Simulation summary

amorphous gallium-zinc oxide (2:1 Ga:Zn), Zn atom (bonded to 5 O; to 4 O without the defect; 3.10 Å from the defect) at interstitial H (charge -1; as a hydroxyl; nearest metals Ga at 2.2 Å, Ga at 2.2 Å, Zn at 2.4 Å, Ga at 2.9 Å and Ga at 3.1 Å) / HSE06 on r2SCAN geometries (remark: such values missed their lab check; a learned potential made the glass; metals trap two of the electrons) / ⁶⁷Zn NMR quadrupolar coupling parameter C_Q 21.8 MHz